First-principles data

At the r2SCAN with HSE06 band edges + a polaron self-interaction correction level, In on Si's site in alpha-Si3N4 (space group P31c) (on the 6c site with 4 N neighbours at a mean 1.74 Å, in the growth that favours it most, with chemical potentials relative to the elements of 0 eV for In and -1.6 eV for Si) (remark: not converged with the cell's size; not checked against measurements) shows a formation energy with Fermi level at valence band top (charge 0) of 4.48 eV. At the B2GP-PLYP-D3(BJ)//ωB97X-D3(BJ) level, the gas-phase dissociative ionization e⁻ + Se(NH2)(NEtMe) → Se(NEtMe)⁺ + NH2 + 2 e⁻ (remark: not checked against measurements) shows a thermochemical threshold energy at 0 K of 9.63 eV. At the RPBE//rev-vdW-DF2 level, the reaction Al(C2H5)3I* → Al(C2H5)2I* + C2H5* on Al-terminated Al3Ti(110) (remark: the saddle is mainly another motion than the bond's breaking) shows an activation barrier from the adsorbed reactant of 0.37 eV. According to DFT-r2SCAN, Ta on Hf's site in monoclinic HfO2 (space group P21/c) (net spin 1 μB at charge 0 and 2 μB at charge -1) (remark: such values missed their lab check) has a relaxation energy (charge 0, from the geometry of charge -1) of 0.73 eV, a Huang Rhys factor (charge 0, from the geometry of charge -1) of 14, an effective phonon energy (charge 0, along the 0/-1 configuration coordinate) of 42 meV and an effective phonon energy (charge -1, along the 0/-1 configuration coordinate) of 39 meV.